First-principles data

crystal	system	theory	remark	minimum energy thermochemically required for the reaction at 0 K [eV]
the gas-phase dissociative electron attachment e⁻ + MgCp(NHMe) → MgCp⁻ + NHMe	-	B2GP-PLYP-D3(BJ)//ωB97X-D3(BJ)	not checked against measurements	2.20
gas-phase dissociative electron attachment e⁻ + Se(OEt) → Se + OEt⁻	-	PBE0-D3(BJ)//ωB97X-D3(BJ)	not checked against measurements	0.86
the gas-phase dissociative electron attachment e⁻ + SiHF2 → SiF2⁻ + H	-	PBE0-D3(BJ)//ωB97X-D3(BJ)	not checked against measurements	1.37
gas-phase dissociative ionization e⁻ + InMe2(nBu) → InMe(nBu) + CH3⁺ + 2 e⁻	-	PBE0-D3(BJ)//ωB97X-D3(BJ)	not checked against measurements	12.61
ionizing electron–C₂HF₅ collision in the gas phase that yields the CF₃ cation, a neutral CHF₂ fragment and 2 free electrons	parent molecule: pentafluoroethane	PBE0-D3(BJ)//ωB97X-D3(BJ)	-	12.93
gas-phase electron-impact dissociative ionization e + ZrCl₄(NH₃) → ZrCl₃(NH₃)⁺ + Cl + 2e	-	B2GP-PLYP-D3(BJ)//ωB97X-D3(BJ)	not checked against measurements	10.99
gas-phase DEA reaction IrH₂ + e⁻ → IrH + H⁻	-	B2GP-PLYP-D3(BJ)//ωB97X-D3(BJ)	not checked against measurements	2.49
the gas-phase dissociative electron attachment e⁻ + GeMe3F → GeMe2F + CH3⁻	-	CCSD(T)//ωB97X-D3(BJ)	not checked against measurements	3.48
gas-phase dissociative electron attachment e⁻ + GaMe2Cl → GaMe2⁻ + Cl	-	PBE0-D3(BJ)//ωB97X-D3(BJ)	not checked against measurements	3.78
reaction MnI(CO)₂(g) + e⁻ → MnI(CO)⁻(g) + CO(g)	-	CCSD(T)//ωB97X-D3(BJ)	not checked against measurements	-0.71
EI fragmentation of gaseous Rh(SiH₃) to Rh⁺ (Rh(SiH₃) + e⁻ → Rh⁺ + SiH₃ + 2e⁻)	-	B2GP-PLYP-D3(BJ)//ωB97X-D3(BJ)	not checked against measurements; an atom's spin-orbit lowering may be too small	10.23
gas-phase ion-pair formation e⁻ + MoCp(CO) → Mo(CO)⁺ + Cp⁻ + e⁻	-	r²SCAN-D4//ωB97X-D3(BJ)	not checked against measurements; a ground state's spin is unsure	8.79
the gas-phase dissociative electron attachment e⁻ + InPhCl2 → InCl2⁻ + Ph	-	B2GP-PLYP-D3(BJ)//ωB97X-D3(BJ)	not checked against measurements	-0.16
gas-phase dissociative ionization e⁻ + AlHEt2 → AlEt2⁺ + H + 2 e⁻	-	PBE0-D3(BJ)//ωB97X-D3(BJ)	not checked against measurements	9.46
dissociative electron ionisation of an isolated CO molecule into C⁺, neutral O and 2 outgoing electrons	-	PBE0-D3(BJ)//ωB97X-D3(BJ)	not checked against measurements	22.43
gas-phase dissociative ionization e⁻ + Mo(NtBu)2(OH)2 → Mo(NtBu)(OH)2 + NtBu⁺ (rearranged) + 2 e⁻	-	B2GP-PLYP-D3(BJ)//ωB97X-D3(BJ)	not checked against measurements; a ground state's spin is unsure	11.06